Calculated properties

When SO2 (Aea2) (+2% uniaxial strain along [010]) is calculated with rev-vdW-DF2, the calculated electronic band gap is 2.56 eV.
We ran PBEsol+DMFT on Ni1 Zr3 (Pm-3n, #223) and found that its calculated electronic band gap is 0.00 eV.
We ran r²SCAN on As1 Ba1 Na6 (R-3m, #166) (same cell size and shape as BaNa6Sb) and found that its calculated electronic band gap is 0.00 eV.
When Cs2PtF6 (P-3m1) (+0.75% shear strain between [1-100] and [11-20]) is calculated with PBEsol, the calculated electronic band gap is 2.70 eV.
When Au1 Mn1 Pd4 (P-1, #2) is calculated with HSE12s, the calculated electronic band gap is 0.00 eV.
When Ta2GaC MAX phase (P63/mmc) (+2.25% uniaxial strain along [1-100], other dimensions held) is calculated with r2SCAN-L, the calculated electronic band gap is 0.00 eV.
When Ag1 Tl5 (P4/mmm, #123) is calculated with HSE06, the calculated electronic band gap is 0.00 eV.
When In4PSb3 (R3m) is calculated with PBEsol, the calculated electronic band gap is 0.00 eV.
We ran TASK on y-yttrium pyrosilicate and found that its calculated electronic band gap is 7.71 eV.
When Co2 S1 (Cmcm, #63) is calculated with LDA, the calculated electronic band gap is 0.00 eV.
When Nb1 S4 W1 (P2/m, #10) is calculated with HSE06+D3(BJ), the calculated electronic band gap is 0.00 eV.
When Ag2 Ge1 Mg1 Se4 (P1, #1) is calculated with r²SCAN, the calculated electronic band gap is 0.49 eV.